Calculations on subsurface oxygen occupying an interstitial position in Si-terminated C54-type TiSi₂(111) (axes a < b < c, the most weakly bound atom of an adsorbed layer of 4.4 O atoms/nm² (3 per cell), with the others left on the surface, most stable site up to 2.15 Å deep) with rev-vdW-DF2 (remark: the clean surface is partly reconstructed; metastable, as a structure with a displaced host atom lies lower) yield a height of O relative to the top atomic plane of the clean surface of -0.93 Å, a distance between O and the closest Si atom of 1.75 Å, a distance between O and the closest Ti atom of 1.95 Å, a distance between O and its nearest O neighbour in the adsorbed layer of 2.44 Å and a q_Bader(O) of -1.59 e.